Simulation summary

Calculations on ZnCu2GeS2Se2 (space group No. 42) with PBEsol yield a ΔEf of -0.4 eV/atom. With MACE-MPA-0 (machine-learned potential), we obtain for Rh4As4Te3S (space group No. 8) a ΔEf of -0.5 eV/atom. With LDA, we obtain for AlGaB3N5 (space group No. 160) (remark: doubtful: it includes the strain energy of another functional's geometry) a ΔEf of -1.1 eV/atom. Calculations on AlGa2AsSe3 (space group No. 8) with MS2 yield a ΔEf of -0.6 eV/atom. With PBEsol+SOC, we obtain for Rb2AcYTe2S2 (space group P2/m) (remark: doubtful: it includes the strain energy of another functional's geometry) a ΔEf of -1.6 eV/atom. With PBEsol, we obtain for Co4Ti4YDy (space group No. 65) a ΔEf of -0.3 eV/atom. Calculations on Mg2Cs2Si2O7 (space group No. 162) with TM yield a ΔEf of -2.5 eV/atom. With HSE06, we obtain for Ga3AlAsSb3 (space group No. 25) a ΔEf of -0.3 eV/atom.